Computed values

formula, symmetry, system, functional, remark, result
alpha-quartz silica, -, "lead at the silicon position, charge +1, spin 1/2, about C1 symmetry, nucleus: Si with 4 O at 1.58 to 1.70 Å, 1.7 Å from the atom with the most spin", r2SCAN on HSE06 geometries, "HSE06, which gave the structure, may spread the hole too far; the isotropic part lacks core polarization", ²⁹Si a_iso 30.6 MHz; anisotropic HF interaction constant b for ²⁹Si (defined by A∥ = a + 2b) 0.47 MHz
(001)Ge/HfO2 structure, -, Hf atom (bonded to 6 O at 1.95 to 2.63 Å; 2.8 Å into the amorphous HfO2 from the interface) in a stack, DFT-HSE06, one small model of the interface, "q_Hf (IAO, ground state) 1.52 e"
elementary step *SiI3N(C(CH3)(NCH(CH3)2))(CH(CH3)2) → *SiI3 + *iPr-amd on the Si termination of CoSi2(111), -, "iPr-amd: N,N'-diisopropylacetamidinate", r2SCAN+rVV10//rev-vdW-DF2, "the same calculation in rev-vdW-DF2 missed its lab check; a lower, chelated state may have been missed", activation energy from the adsorbed reactant 2.26 eV
an adlayer of CN on N/Ti-terminated TiN(100), -, 1.07 nm² cell, RPBE//rev-vdW-DF2, not checked against measurements, "average formation energy ΔE_form per adsorbed species at 6.5 adsorbates/nm², with gaseous CH4, NH3 and H2 as references 3.35 eV; average formation energy ΔE_form per adsorbed species at 8.4 adsorbates/nm², with gaseous CH4, NH3 and H2 as references 3.48 eV; average formation energy ΔE_form per adsorbed species at 10.2 adsorbates/nm², with gaseous CH4, NH3 and H2 as references 3.82 eV; average formation energy ΔE_form per adsorbed species at 11.2 adsorbates/nm², with gaseous CH4, NH3 and H2 as references 4.01 eV"
Mo(110) with 0.9 F per nm² on its terrace, -, "etch step *Mo + *F → MoF(g) (the Mo is an adatom, and takes F from the terrace), 1.12 nm² cell", r2SCAN+rVV10, not checked against measurements; a higher saddle may lie on the way, energy barrier 0.50 eV; reverse barrier height referenced to the adsorbed products 0.31 eV
polar orthorhombic (Pca21) Hf0.5Zr0.5O2 with Y on 6.25% of the cation sites and compensating vacancies on 1.56% of the O sites, -, "(001) film at -2% biaxial strain, one quasi-random Hf15Zr15Y2O63 cell, uniform polarization reversal through the tetragonal structure", r2SCAN+rVV10, -, average relative displacement of anions and cations on polarization reversal 0.555 Å; effective anion charge averaged over the switching path -2.03 e
Heusler LuPd2In, #225, r2SCAN structure, HSE06 + Boltzmann transport with a constant mean free path, the same calculation in r2SCAN missed its lab check; the mean Hall coefficient's sign depends on the scattering that is assumed, ordinary Hall coefficient for ω_cτ ≪ 1 at 295 K (R_H < 0 for electrons) 0.810 ×10⁻¹⁰ m³/C
amorphous 1:4:1 indium-gallium-zinc oxide, -, "Ga atom (bonded to 5 O; 3.99 Å from the defect) at interstitial H (charge -1; as a hydroxyl; nearest metals Ga at 2.6 Å, In at 2.7 Å, In at 2.8 Å, In at 2.9 Å and Zn at 2.9 Å)", HSE06 on r2SCAN geometries, "such values missed their lab check; a learned potential made the glass; metals trap two of the electrons, and in HSE06 such forms are almost never as stable as charge +1; includes a lasting rearrangement of the glass", gallium-71 quadrupolar coupling C_Q -21.2 MHz
bare Ru(0001) surface, -, "reaction RuO4 → RuO3* + O* at a full inhibitor layer of butylamine (bound by BuNH2 → C4H10N* + ½ H2; 2.5 per nm²), 1.57 nm² cell", rev-vdW-DF2//r2SCAN+rVV10, not checked against measurements; its electronic state is in doubt, "final-state energy with products adsorbed, relative to reactants at infinite separation -4.33 eV"
low-density amorphous InGaZnO4 (5.53 g/cm³), -, "Zn atom (bonded to 4 O; 3.43 Å from the defect) at interstitial H (charge -1; as a hydroxyl; nearest metals Zn at 2.4 Å, Ga at 2.5 Å, In at 2.5 Å, In at 2.8 Å and Ga at 3.2 Å)", LAK on r2SCAN geometries, "such values missed their lab check; a learned potential made the glass; metals trap two of the electrons, and in HSE06 such forms are almost never as stable as charge +1; includes a lasting rearrangement of the glass", ⁶⁷Zn quadrupolar coupling constant C_Q -20.4 MHz
"indium gallium oxide (amorphous, 3 In per 1 Ga)", -, "In atom (bonded to 5 O; 3.19 Å from the defect) at an O vacancy (charge +2; the missing O was bonded to 4 In; nearest metals In at 2.3 Å, In at 2.3 Å, In at 2.5 Å, In at 3.0 Å and In at 3.2 Å)", LAK on r2SCAN geometries, "such values missed their lab check, which had only other elements; a learned potential made the glass; includes a lasting rearrangement of the glass; the sign means little, as η is near 1", C_Q (e²qQ/h) of ¹¹⁵In 198 MHz
scandium trialuminide (Al3Sc), #221, "isolated 3.03 nm thick (110) slab, 21 atomic layers, both faces Al-terminated, 300 K, current along [001]", DFT-r2SCAN, not checked against measurements, ballistic conductance per unit width 19.9 G₀/nm; specific ballistic conductance G_b/A 0.509 ×10¹⁵ S/m²; bulk-normalized ballistic conductance per area 0.876; electrical conductivity normalized to the bulk value for the same constant relaxation time 0.662
gas-phase reaction SnMe3(CF3) → SnMe3 + CF3, -, -, a collision-limit estimate on r2SCAN-D4//PBE0-D3(BJ), not checked against measurements, "log10 k_∞ (s⁻¹), upper bound, 200 °C -10.6; log10 k_∞ (s⁻¹), upper bound, 300 °C -5.4; log10 k_∞ (s⁻¹), upper bound, 400 °C -1.7"
titanium trialuminide (Al3Ti), #139, "isolated 1.93 nm thick (001) slab, D022 structure, 9 atomic layers, both faces Al-terminated", PBEsol on rescaled r2SCAN geometries, not checked against measurements, formation energy per atom relative to the bulk compound at 0 K (chemical potential of excess atoms taken from aluminum metal) 0.137 eV atom⁻¹; excess energy per unit nominal surface area at 0 K with metallic aluminum as the reference for surplus atoms 1.36 J/m²
solid Co(C9H15O2)3 (C9H15O2 has SMILES CCCCC(C(C)=O)=C(C)[O-]), -, "molecular crystal, space group P-1, 2 formula units per primitive cell", PBE0-D4//rev-vdW-DF2, the same calculation in rev-vdW-DF2 missed its lab check on differences between like compounds, static-lattice sublimation energy 168.9 kJ/mol; enthalpy of sublimation at 298 K 164.4 kJ/mol; D4 term of the sublimation energy excluding zero-point and thermal effects 193.4 kJ/mol
β-Si3N4, P63/m, "Bi on Si's site, net spin 0 μB at charge -1 and 1 μB at charge -2", DD-r2SCAN + one-dimensional multiphonon theory with HSE06 coupling, "it has rearranged away from the named sites; other routes probably dominate; such values missed their lab check badly, and real capture can be far faster", "direct nonradiative multiphonon electron capture cross section at T = 300 K, initial charge state -1 4.9e-21 cm²"